DFT results

HZO (HfZrO4) [Pc], Cr substituting for Hf (Cr_Hf), spin magnetic moments of 1 and 2 μB in charge states +1 and 0, respectively / HISS (remark: the host also self-traps holes; such barriers missed their lab check, and real ones can be far lower) / classical hole-capture energy barrier from the crossing of the configuration-coordinate curves, initial charge 0: 0.00 eV / Marcus-theory energy barrier to hole capture, initial charge 0: 0.00 eV
zincblende boron arsenide, Ti substituting for B (Ti_B), spin magnetic moments of 1 and 2 μB in charge states 0 and -1, respectively / DD-r²SCAN (remark: such barriers missed their lab check, and real ones can be far lower) / electron capture barrier Eb (classical, CCD, initial charge state q = 0): 2.34 eV / activation barrier for capture of an electron at charge 0, Marcus model: 2.34 eV
4H-silicon carbide, Ru substituting for Si (Ru_Si), at a hexagonal (h) Si lattice site, total spin moment 0 μB in the 0 charge state and 1 μB in the -1 charge state / hybrid DFT (HSE06) (remark: such barriers missed their lab check, and real ones can be far lower) / electron capture barrier Eb (classical, CCD, initial charge state q = 0): 0.02 eV / activation barrier for capture of an electron at charge 0, Marcus model: 0.02 eV
rhombohedral lanthanum aluminate [R-3c], Co substituting for Al (Co_Al), net magnetization 0 μB (q = 0), 1 μB (q = -1), metastable geometry for q = -1 / HISS (remark: a lower electronic state was found; a real capture probably passes through an excited state; from an extrapolated curve; such barriers missed their lab check, and real ones can be far lower) / electron capture barrier Eb (classical, CCD, initial charge state q = 0): 0.24 eV
bixbyite In2O3 [Ia-3], Hf on In's site next to a vacancy of O, on the In site with 6 O neighbours at a mean 2.19 Å, net spin 0 μB at charge +3 and 1 μB at charge +2 / DD-r²SCAN (remark: the pair isn't bound at some charges; the host also self-traps holes; such barriers missed their lab check, and real ones can be far lower) / classical hole-capture energy barrier from the crossing of the configuration-coordinate curves, initial charge +2: 1.00 eV
sinoite (disilicon dinitride oxide), P substituting for Si (P_Si), spin magnetic moments of 0 and 1 μB in charge states -1 and -2, respectively / DD-r²SCAN (remark: it has rearranged away from the named sites; one charge is never the lowest (negative U); one vibration describes it poorly; such barriers missed their lab check, and real ones can be far lower) / electron capture barrier Eb (classical, CCD, initial charge state q = -1): 0.40 eV
wurtzite gallium nitride [P63mc], vacancy–S complex (Vac_Ga–S_N), spin magnetic moments of 1 and 0 μB in charge states -1 and -2, respectively / DFT (r2SCAN) (remark: from an extrapolated curve; such barriers missed their lab check, and real ones can be far lower) / classical hole-capture energy barrier from the crossing of the configuration-coordinate curves, initial charge -2: 1.40 eV
C-type yttrium oxide, Ni substituting for Y (Ni_Y), Y sublattice position coordinated by 6 O atoms, mean separation 2.28 Å, total spin magnetization 1 μB (charge state -2), 0 μB (charge state -3), metastable state of the -3 defect / DD-r²SCAN (remark: it has rearranged away from the named sites; such barriers missed their lab check, and real ones can be far lower) / electron capture barrier Eb (classical, CCD, initial charge state q = -2): 0.30 eV
alpha-alumina [R-3c], H–C complex (H_i–C_O), net magnetization 1 μB (q = +2), 0 μB (q = +1), metastable geometry for q = +2 / DD-r²SCAN (remark: one charge is never the lowest (negative U); such barriers missed their lab check, and real ones can be far lower) / classical hole-capture energy barrier from the crossing of the configuration-coordinate curves, initial charge +1: 0.29 eV / Marcus-theory energy barrier to hole capture, initial charge +1: 0.13 eV
anatase TiO2 [I41/amd], Ni on Ti's site, net spin 1 μB at charge -1 and 2 μB at charge -2 / DD-r²SCAN (remark: the host also self-traps holes; from an extrapolated curve; such barriers missed their lab check, and real ones can be far lower) / classical hole-capture energy barrier from the crossing of the configuration-coordinate curves, initial charge -2: 0.03 eV / Marcus-theory energy barrier to hole capture, initial charge -2: 0.04 eV
fluorite ceria, Sc substituting for Ce (Sc_Ce), spin magnetic moments of 2 and 1 μB in charge states +1 and 0, respectively / hybrid DFT (HSE06) (remark: the same atoms are lower as another defect; the carrier changes its orbital on the way; from an extrapolated curve; such barriers missed their lab check, and real ones can be far lower) / electron capture barrier Eb (classical, CCD, initial charge state q = +1): 0.42 eV / classical hole-capture energy barrier from the crossing of the configuration-coordinate curves, initial charge 0: 0.01 eV
baddeleyite-type hafnium oxide, vacancy–S complex (Vac_O–S_O), 3-fold Hf-coordinated O site (mean distance 2.08 Å) and 3-fold Hf-coordinated O site (mean distance 2.08 Å), total magnetic moment 1 μB for q = +3 and 0 μB for q = +2, metastable configuration for q = +3 / hybrid DFT (HSE06) (remark: it has rearranged away from the named sites; one charge is never the lowest (negative U); the carrier changes its orbital on the way; the host also self-traps holes; from an extrapolated curve; such barriers missed their lab check, and real ones can be far lower) / classical hole-capture energy barrier from the crossing of the configuration-coordinate curves, initial charge +2: 0.02 eV
quartz-type germanium dioxide, F substituting for O (F_O), net magnetization 1 μB (q = 0), 0 μB (q = -1), metastable geometry for q = 0 / DFT (r2SCAN) (remark: one charge is never the lowest (negative U); it has rearranged away from the named sites; the carrier moves to other atoms on the way, and a lower barrier may exist; one vibration describes it poorly; such barriers missed their lab check, and real ones can be far lower) / classical hole-capture energy barrier from the crossing of the configuration-coordinate curves, initial charge -1: 0.32 eV
β-silicon nitride, H–Ge complex (H_i–Ge_Si), net magnetization 1 μB (q = -2), 0 μB (q = -3), metastable geometry for q = -3 / HISS (remark: it has rearranged away from the named sites; one charge is never the lowest (negative U); the pair isn't bound at some charges; such barriers missed their lab check, and real ones can be far lower) / electron capture barrier Eb (classical, CCD, initial charge state q = -2): 0.21 eV / activation barrier for capture of an electron at charge -2, Marcus model: 0.19 eV
baddeleyite (zirconia), Zn substituting for Zr (Zn_Zr), spin magnetic moments of 2 and 1 μB in charge states +2 and +1, respectively / HISS (remark: the same atoms are lower as another defect; one charge is never the lowest (negative U); the host also self-traps holes; such barriers missed their lab check, and real ones can be far lower) / classical hole-capture energy barrier from the crossing of the configuration-coordinate curves, initial charge +1: 0.02 eV / Marcus-theory energy barrier to hole capture, initial charge +1: 0.02 eV
diamond cubic silicon, Na–C complex (Na_i–C_Si), spin magnetic moments of 0 and 1 μB in charge states +1 and 0, respectively / DD-r²SCAN (remark: a lower electronic state was found; one charge is never the lowest (negative U); the pair isn't bound at some charges; one vibration describes it poorly; from an extrapolated curve; such barriers missed their lab check, and real ones can be far lower) / electron capture barrier Eb (classical, CCD, initial charge state q = +1): 0.21 eV
beta-gallium oxide, vacancy–Mg complex (Vac_Ga–Mg_Ga), at Ga sites with 4 O neighbors (average 1.84 Å) and 4 O neighbors (average 1.84 Å), spin moment 2 μB in the +2 charge state and 1 μB in the +1 charge state / DD-r²SCAN (remark: the same atoms are lower as another defect; the host also self-traps holes; such barriers missed their lab check, and real ones can be far lower) / classical hole-capture energy barrier from the crossing of the configuration-coordinate curves, initial charge +1: 0.00 eV / Marcus-theory energy barrier to hole capture, initial charge +1: 0.00 eV
tetragonal strontium titanate, Co substituting for Ti (Co_Ti), net magnetization 1 μB (q = 0), 2 μB (q = -1), metastable geometry for q = -1 / DD-r²SCAN (remark: the spin is unsure; a lower electronic state was found; depends on the cell's size; may include a distortion of the host itself; from an extrapolated curve; such barriers missed their lab check, and real ones can be far lower) / electron capture barrier Eb (classical, CCD, initial charge state q = 0): 0.29 eV
cubic gallium arsenide, vacancy–O complex (Vac_As–O_As), net magnetization 0 μB (q = +2), 1 μB (q = +1), metastable geometry for q = +2 / HISS (remark: one charge is never the lowest (negative U); from an extrapolated curve; such barriers missed their lab check, and real ones can be far lower) / classical hole-capture energy barrier from the crossing of the configuration-coordinate curves, initial charge +1: 0.01 eV
zincblende SiGe, vacancy–P complex (Vac_Ge–P_Si), ordered alloy, total magnetic moment 0 μB for q = -1 and 1 μB for q = -2 / hybrid DFT (HSE06) (remark: the same atoms are lower as another defect; from an extrapolated curve; such barriers missed their lab check, and real ones can be far lower) / classical hole-capture energy barrier from the crossing of the configuration-coordinate curves, initial charge -2: 0.86 eV
alpha-quartz SiO2 [P3221], C on Si's site next to interstitial H, net spin 0 μB at charge +1 and 1 μB at charge 0, in a metastable form at charge +1 / hybrid DFT (HSE06) (remark: it has rearranged away from the named sites; one charge is never the lowest (negative U); one vibration describes it poorly; such barriers missed their lab check, and real ones can be far lower) / classical hole-capture energy barrier from the crossing of the configuration-coordinate curves, initial charge 0: 0.98 eV / Marcus-theory energy barrier to hole capture, initial charge 0: 0.69 eV
tungstenite (tungsten disulfide) [P63/mmc], H at an interstitial site (H_i), net magnetization 0 μB (q = +1), 1 μB (q = 0), metastable geometry for q = +1 / HISS (remark: one vibration describes it poorly; such barriers missed their lab check, and real ones can be far lower) / classical hole-capture energy barrier from the crossing of the configuration-coordinate curves, initial charge 0: 0.17 eV
zincblende gallium phosphide, H at an interstitial site (H_i), net magnetization 1 μB (q = 0), 0 μB (q = -1), metastable geometry for q = -1 / DFT (r2SCAN) (remark: one charge is never the lowest (negative U); from an extrapolated curve; such barriers missed their lab check, and real ones can be far lower) / classical hole-capture energy barrier from the crossing of the configuration-coordinate curves, initial charge -1: 1.61 eV
hexagonal boron nitride, B-on-N antisite (B_N), spin magnetic moments of 1 and 0 μB in charge states -1 and -2, respectively / HISS (remark: one vibration describes it poorly; such barriers missed their lab check, and real ones can be far lower) / electron capture barrier Eb (classical, CCD, initial charge state q = -1): 0.00 eV / activation barrier for capture of an electron at charge -1, Marcus model: 0.02 eV